compound; space group; system; functional; remark; result; lab value
Ba₂O₆ScTa; P4/mmm; +0.5% uniaxial strain along [100]; GGA-PBEsol; doubtful; "mean electronic relative permittivity 5.165; long-wavelength refractive index (mean over directions) 2.273"; -
Cu₂Se; R-3m; -; GGA-PBEsol; doubtful; mean electronic relative permittivity 14.41; Cu2Se (α, Fm-3m): electronic permittivity = 11.6
rock-salt BaSe; Fm-3m; -; GGA-PBEsol; -; "mean electronic relative permittivity 5.493; long-wavelength refractive index (mean over directions) 2.344; birefringence (extraordinary less ordinary index) 0.000"; electronic permittivity = 4.97 (rock-salt), refractive index = 2.26 (at 589 nm)
Tl3I2Br; P-6m2; -; GGA-PBEsol; -; mean electronic relative permittivity 5.234; -